First-principles data

* beryllium-doped GaSb (F-43m) with a dopant concentration of 5.5×10²⁰ atoms/cm³ (3.12% of the gallium replaced), neutral dopants in a periodic supercell, lattice constants fixed at the undoped r2SCAN+rVV10 values, without SOC: LAK on r2SCAN geometries (remark: not checked against measurements) shift of the valence band edge on doping (aligned at the host's cores) 0.046 eV, spectral weight kept by the valence band edge 99 %, share of the valence band edge on Be 0.5 %, shift of the conduction band edge on doping (aligned at the host's cores) 0.071 eV, spectral weight kept by the conduction band edge 98 %, share of the conduction band edge on Be 0.4 %
* clean W(110), C atom (in C4H10AlO; bonded to 3 H and Al) of the adsorbed product of the step AlMe2(OiPr) → AlMe(OiPr)* + Me*, adsorbed at an areal density of 0.88/nm²: RPBE ΔSCF on r2SCAN+rVV10 geometries (remark: its lab check passed, but had no case like this; the product may have lower forms; a charge-transfer final state, so the main line may lie higher) core-level C 1s binding energy (from the Fermi level, calibrated to one measured line) 283.65 eV
* clean Ru(0001), band of the Ru-O stretch of O bonded to Mo and Ru (mixed with the Mo-Cl stretch of Cl bonded to Mo; one mode per cell) at the reacting site after the step MoO2Cl2 → MoOCl2* + O*, 1.0 nm² per periodic cell: rev-vdW-DF2 (remark: not checked against measurements; the product may have lower forms) infrared intensity (per cell, field normal to the surface) 0.1 km/mol
* initially bare NbN(100), after replacing 2.6 N per nm² by 3 F each, 0.78 nm² cell: r2SCAN+rVV10 (remark: from a provisional projection) mean ICOHP of the intact back bonds to N before the modification (surface Nb bonded to 1 F of the added atoms) -3.78 eV, mean ICOHP of the intact back bonds to N after the modification (surface Nb bonded to 1 F of the added atoms) -3.54 eV
* rhombohedral TiBaO3 (R3m, No. 160), lanthanum-for-titanium substitution (La_Ti): DFT-HSE06 distance from the La atom to its nearest neighbour, O (charge +1) 2.25 Å, displacement of the La atom from the lattice site (charge +1) 0.23 Å
* single O adatom on bare W-terminated WC(0001): RPBE (remark: not checked against measurements) adsorption energy from the free atom (negative if bound) -7.129 eV
* interstitial hydrogen near the interface between amorphous La2O3 and the underlying amorphous HfO2, distance to interface 1 = 2.6 Å, in a-HfO2, CN(O) = 1 at q = +1, CN(Hf) = 1 and CN(La) = 2 at q = -1: HISS (remark: one site in one model; the H stays a proton, with its electrons on the stack's own atoms; not converged with the cell's size; a charge may be bound only by the small cell; its depth differs with its charge; the same calculation in HSE06 missed its lab check) effective correlation energy U (charge 0) -2.92 eV
* reaction H2* + Cl* → HCl* + H* on Si-terminated PtSi(011) (axes b < a < c) precovered with 6.3 Cl per nm², slab cell with a surface area of 1.58 nm²: RPBE//rev-vdW-DF2 (remark: not checked against measurements; the layer rearranges into a higher form than its reference, and a lower one may exist; the surface itself rearranges) reaction energy (each species adsorbed separately) -0.30 eV
* mono-H-terminated Ge(111), one H per top-layer Ge, etch step (*Ge)GeI3 + I(g) → *Ge• + GeI4(g) (I• breaking the last Ge-Ge back bond; once the site has reacted with 2 HI), 1.25 nm² slab cell: r2SCAN+rVV10 (remark: its electronic state is in doubt; without the halogen atom's spin-orbit coupling) zero-point correction to the reaction energy (from the separated reactants to the separated products) 0.00 eV
* NiSi (Pnma), C-H pair (C off-centre on a vacant Ni site and interstitial H), MnP type structure, 96-site supercell, 2.28 Å apart, sharing no host neighbours, C beside 4 Si and 1 Ni, H beside 2 Ni and 1 Si: DFT-r2SCAN (remark: not checked against measurements; may include binding to the vacancy beside C; the interaction reaches far, so further shells and periodic images may matter) binding energy (positive if they attract) 0.318 eV
* α-SnO (P4/nmm, No. 129), hydrogen-potassium pair (H_i–K_Sn), charge 0, C1 but nearly Cs symmetry, local vibrational mode: the 2nd highest of 3, a bend or wag of H across its bond to O: HSE06 at r2SCAN's lattice (remark: the structure may be metastable in r2SCAN) harmonic wavenumber 1034 cm-1
* amorphous oxide with a metal composition of In:Ga:Zn = 3:1:2, O atom (neighbours Ga at 1.88 Å (which has 5 O), Zn at 2.07 Å (5 O), In at 2.08 Å (5 O), Zn at 2.27 Å (5 O); 3.16 Å from the defect) at an O vacancy (charge +2; the missing O was bonded to 3 In; nearest metals In at 2.5 Å, In at 2.6 Å, In at 3.0 Å, Zn at 3.2 Å and Zn at 3.4 Å): LAK with a full core hole on r2SCAN geometries (remark: such values missed their lab check; a learned potential made the glass) shift of the onset of the O K-edge absorption (relative to the same atom without the defect) -0.43 eV, shift of the centroid of the O K-edge absorption (relative to the same atom without the defect) 0.60 eV
* TiSi (Pnma, No. 62), S trapped at a vacancy of Si, sulfur with 7 Ti and 2 Si in its coordination shell: DFT-r2SCAN vibrational energy ħω of S in the fixed host (lowest of three modes) 29 meV, vibrational energy ħω of S in the fixed host (middle of three modes) 34 meV, vibrational energy ħω of S in the fixed host (highest of three modes) 34 meV
* In-Zn-O in the amorphous phase (In:Zn at. ratio 5:1), In atom (neighbours O at 2.03, 2.06, 2.12, 2.23 and 2.40 Å; nearest metal In at 3.27 Å; 2.74 Å from the defect) at interstitial H (charge +1; as a hydroxyl; nearest metals In at 2.5 Å, In at 2.6 Å, In at 2.7 Å, In at 2.8 Å and In at 3.2 Å): HSE06 ΔSCF on r2SCAN geometries (remark: not checked against measurements; a learned potential made the glass; without the cell's charged background, about 0.2 eV higher per unit of positive charge) core-level In 3d binding-energy shift (relative to its element's mean in the defect-free film) 0.44 eV
* 4H-SiC (P63mc, No. 186), vacancy-phosphorus pair (V_C–P_Si), cubic-like C and Si lattice sites, q = +1: m_tot = 0 μ_B, q = 0: m_tot = 1 μ_B, metastable geometry used for q = +1: DD-r2SCAN (remark: the carrier changes its orbital on the way; from an extrapolated curve; such barriers missed their lab check, and real ones can be far lower) classical capture barrier from the configuration-coordinate curves (electron capture at charge +1) 0.28 eV
* freestanding (010)-oriented monoclinic HfO2 (P21/c) thin film with a thickness of 5 cation layers, adsorbate-free: PBEsol on r2SCAN+rVV10 geometries (remark: not checked against measurements) surface energy (mean of both faces) 1.48 J/m², energy relative to the bulk monoclinic (P21/c) phase 487.2 meV per cation, magnitude of the difference between its faces' vacuum levels 0.00 eV
* polar Pca2_1 HfO2(111) slab between the (0001) faces of two ruthenium electrodes shorted together, 6 cation planes thick, hcp Ru strained to fit the film, abrupt single-domain model, polarization counted from cubic fluorite, with 1/2 O added for each outermost cation at its top interface, polarized away from the top interface, at the interface that the polarization points away from: r2SCAN+rVV10 (remark: not checked against measurements) distance from the film's outermost cations to the electrode's first plane 3.19 Å, buckling of the electrode's first plane 0.26 Å, Bader charge of the nearer half of the electrode 5.02 e/nm², mean Bader charge of the film's outermost O -1.17 e, greatest height of the film's O beyond its outermost cations 2.06 Å
* initially bare cubic TaN(100), after adsorbing 15.6 O per nm², removal of one surface atom as Ta(g), 0.77 nm² cell: rev-vdW-DF2//r2SCAN+rVV10 (remark: not checked against measurements; a rebuilt layer, which a real surface needn't reach; an upper bound; r2SCAN+rVV10's magnetism here may be an artefact; the slab may be too thin; the starting surface has a lower form) removal energy (at the easiest site found, with any ligands taken from the surface) 14.20 eV
* MgO (Fm-3m), Li on Mg's site next to Na on Mg's site, charge -1, spin 1/2, about Cs symmetry, nucleus: Mg with 6 O at 2.03 to 2.14 Å, 2.03 Å from the atom with the most spin: r2SCAN on HSE06 geometries (remark: HSE06, which gave the structure, may spread the hole too far) quadrupole coupling eQVzz/h of ²⁵Mg 3.02 MHz, net spin on the atom (in its Voronoi cell) -0.003 electrons
* amorphous Ga2O3, O atom (neighbours Ga at 1.86 Å (which has 4 O), Ga at 1.91 Å (4 O), Ga at 2.06 Å (4 O); 5.71 Å from the defect) at an O vacancy holding one H (charge 0; as H on metal; the missing O was bonded to 3 Ga; nearest metals Ga at 1.5 Å, Ga at 2.0 Å, Ga at 3.0 Å, Ga at 3.2 Å and Ga at 3.3 Å): DFT-r2SCAN (remark: a learned potential made the glass; this form is never the stable one in HSE06) net s spin on the atom (in its PAW sphere) 0.020 electrons, net p spin on the atom (in its PAW sphere) 0.064 electrons
* wurtzite AlN co-doped with Ca (16.7% of cation sites) and Ti (16.7% of cation sites), (0001) thin film, 0% epitaxial strain, one Al32Ca8Ti8N48 SQS supercell, lowest unconstrained path found for ferroelectric switching of 48 f.u.: HSE06 on r2SCAN+rVV10 geometries calculated band gap (at the transition state) 2.74 eV
* wurtzite GaN (P63mc, No. 186), platinum-for-gallium substitution (Pt_Ga), charge +2, spin 1/2, about Cs symmetry, nucleus: N with 3 Ga at 1.97 to 2.02 Å and 1 Pt at 1.98 Å, 1.98 Å from the atom with the most spin, mean of 2 alike: r2SCAN on HSE06 geometries quadrupole coupling eQVzz/h of ¹⁴N 2.14 MHz, net spin on the atom (in its Voronoi cell) 0.182 electrons
* reaction of OH⁻ with the SiGe oxide model cluster Ge(OH)2F-OSiH3 in water that breaks the Ge–O bond, 3 additional explicit water molecules, 1 M etchant, associative mechanism: PBE0-D3(BJ)/SMD//B3LYP-D4 (remark: this method missed its lab check) Gibbs energy of the first intermediate relative to the separated reactants (adduct, 25 °C) -2.4 kJ/mol, Gibbs energy of the second transition state relative to the separated reactants (H transfer, 25 °C) 5.0 kJ/mol, Gibbs energy of the second intermediate relative to the separated reactants (adduct, 25 °C) 3.3 kJ/mol, Gibbs energy of the third intermediate relative to the separated reactants (adduct, 25 °C) -55.9 kJ/mol, Gibbs energy of the fourth transition state relative to the separated reactants (Ge-O breaks, 25 °C) -12.0 kJ/mol
* Al3Ru2 (I4/mmm, No. 139), free-standing 0.63 nm diameter [100] nanowire, modeled as a periodic Al4Ru3 cell of 7 atoms: PBEsol on rescaled r2SCAN geometries (remark: its moments gain little, and may vanish with more k-points) largest atomic magnetic moment 0.06 μB, lowest atomic magnetic moment (negative if opposed to the largest) 0.00 μB, net sum of the atomic magnetic moments (per 7-atom cell) 0.18 μB
* rutile TiO2 (P42/mnm), Al on Ti's site next to Ga on Ti's site, charge -1, spin 1/2, about C1 symmetry, nucleus: Ti with 6 O at 1.82 to 2.19 Å, 2.19 Å from the atom with the most spin: DD-PBE0 on HSE06 geometries (remark: this charge is never the stable one) isotropic ⁴⁷Ti hyperfine coupling a 2.15 MHz, axial ⁴⁷Ti hyperfine coupling b (A∥ = a + 2b) -0.15 MHz, quadrupole coupling eQVzz/h of ⁴⁷Ti -14.0 MHz, net spin on the atom (in its Voronoi cell) -0.018 electrons
* surface step Al(C2H5)3Cl* + RuCl(CO)3* → Al(C2H5)2Cl* + Ru(C2H5)Cl(CO)3* on the Al/Ru-terminated (110) face of RuAl: r2SCAN+rVV10//rev-vdW-DF2 (remark: this method puts whole depositions too far uphill; a bond is so stretched that an adsorbate may be little more than its pieces; a ligand is bound by another atom than usual; the slab's lower magnetic state isn't used) reaction energy (each species adsorbed separately) -1.22 eV
* Ti at the coincidence interface of Rh(111) with Ti(0001), 1.00 nm² of interface per solute atom, supercell with 16:13 surface cells, rotation angle 13.9°, in-plane strains in Ti of 1.6% and 1.6%: DFT-r2SCAN (remark: not checked against measurements; an idealized interface, with no sites tried inside the Ti; the conductor would break within itself first) free-surface segregation energy from a substitutional site in bulk Rh (negative if bound) (solute on the Ti fracture surface) 3.41 eV
* zircon-type ZrSiO4, boron in an interstitial position (B_i): r2SCAN with HSE06 band edges (remark: a lower state may be missing; an unsure finite-size correction; the host's gap may be too narrow) transition level above valence band (+3/+1) 4.39 eV, transition level below conduction band (+3/+1) 2.06 eV
* a shorted capacitor of wurtzite Al0.67Sc0.33N (0001) between Si-ended CoSi2(111) electrodes, 8 cation planes thick, ordered alloy with zigzag chains of the rarer cation, fluorite-type CoSi2 strained to fit the film, abrupt single-domain model, polarized from bottom to top, with one N vacancy in the outermost layer at the top interface, one per 83 Å², neutral cell, planes counted from the interface that the polarization points away from: r2SCAN+rVV10 (remark: not checked against measurements; an electrode reconstructed) mean cation Bader charge in cation plane 1 2.21 e, mean cation Bader charge in cation plane 2 2.23 e, mean cation Bader charge in cation plane 3 2.23 e, mean cation Bader charge in cation plane 4 2.23 e, mean cation Bader charge in cation plane 5 2.23 e, mean cation Bader charge in cation plane 6 2.23 e
* cristobalite-like GeSe2 (I-42d, No. 122), manganese-for-germanium substitution (Mn_Ge): DFT-HSE06 distance from the Mn atom to its nearest neighbour, Se (charge 0) 2.39 Å, displacement of the Mn atom from the lattice site (charge 0) 0.24 Å, distance from the Mn atom to its nearest neighbour, Se (charge -1) 2.44 Å, displacement of the Mn atom from the lattice site (charge -1) 0.02 Å, distance from the Mn atom to its nearest neighbour, Se (charge -2) 2.51 Å, displacement of the Mn atom from the lattice site (charge -2) 0.01 Å
* clean Ta(110), surface Ta atom (bonded to 10 Ta, and to Si of the adsorbate; level with the adsorbate-free surface's top heavy atom) beside the adsorbed product of the step SiH4 → SiH3* + H*, adsorbed at an areal density of 0.81/nm²: PBEsol ΔSCF on r2SCAN+rVV10 geometries (remark: its lab check passed, but had no case like this; the product may have lower forms) core-level Ta 4f7/2 binding energy (from the Fermi level, calibrated to one measured line) 21.79 eV, core-level Ta 4f7/2 binding-energy shift (relative to the substrate's own line) 0.23 eV
* GaAs(100)-(2×2), ending in As dimers with one H each, etch step *Ga + *AsH + HF(g) + H2O(g) → *Ga-F + *AsH-H + H2O(g) (HF splitting its H-F bond over Ga and AsH, with H2O as the proton's relay), 1.28 nm² cell: r2SCAN+rVV10 Ga-F distance at the transition state (a bond that the reaction forms) 1.90 Å, O-H distance at the transition state (a bond that the reaction forms) 1.02 Å, As-H distance at the transition state (a bond that the reaction forms) 1.83 Å, F-H distance at the transition state (a bond that the reaction breaks) 1.48 Å, O-H distance at the transition state (a bond that the reaction breaks) 1.20 Å, lower bound on the transition state's imaginary frequency 543 cm-1